Simulation summary

## hydroxylated (101) face of α-cristobalite SiO2 with 4.9 OH nm⁻² present as single silanols, band of the Si-O stretch of OH bonded to Si (mixed with the motion of the slab's own bonds; bend of OH bonded to Si; the higher in wavenumber of 2 such; 6 modes per cell) at the reacting site before the step O-MoOCl3* + NH3 → O-MoOCl2(NH2)* + HCl (earlier: MoOCl4 binds at O-H and loses Cl as HCl), cell area 1.6 nm²
PBEsol results
remark: not checked against measurements; rough, from few k-points
integrated IR absorption intensity per cell, summed over both in-plane polarisations: 530 km/mol